DFT (r2SCAN) predicts that the intermetallic YCuAl(11-21) surface (space group P-62m) (outermost layer Al, subsurface Cu and, on the other side, outermost layer 2 Cu, subsurface 2 Y) has an average surface formation energy of 1.38 J m⁻² and a half the trace of the mean surface stress tensor (tensile positive) of 1.0 N/m.